Simulation summary

PBEsol run on CdHg2Zn3O6 (space group Cm), +3% biaxial strain in the (100) plane finished: atomic volume = 14.5 Å3/atom